r²SCAN+rVV10 predicts that the etch step (*O)2SiF2 + CHF3(g) → (*O)SiF3 + *OCHF2 (CHF3 breaking the Si-O back bond) on (0001) face of alpha-quartz SiO2 bearing 9.7 fluorine atoms per square nanometer (A_cell = 1.44 nm²) (remark: charges from the smooth valence density) has an AIM atomic charge of the reacting O at the TS geometry of -1.52 e, an AIM atomic charge of the reacting Si at the TS geometry of 3.29 e, an AIM atomic charge of the reacting C at the TS geometry of 1.67 e and an AIM atomic charge of the reacting F at the TS geometry of -0.84 e.